DFT results

B3LYP-D4/C-PCM run on third transition state in the aqueous cleavage of the Si-O bond of SiF3-OSO2OH (a cluster model of SiO2 in sulfuric acid) by OH⁻, 3 further explicit waters, etchant at 1 mol/L, associative path; at this point: Si-O breaks finished: Si–O distance to the leaving group = 2.285 Å, absolute value of the imaginary frequency = 52 cm-1
B3LYP-D4/C-PCM run on first transition state in the aqueous cleavage of the Si-O bond of Si(OH)3-OZr(OH)3 (a cluster model of a silicate of Zr) by acid hydrolysis with H3O⁺, 3 further explicit waters, etchant at 1 mol/L, associative path; at this point: Si-O forms finished: Si–O distance to the leaving group = 1.696 Å, absolute value of the imaginary frequency = 100 cm-1, internuclear distance of the nascent Si–O bond = 2.149 Å, ∠(forming bond, bond to LG) = 82 °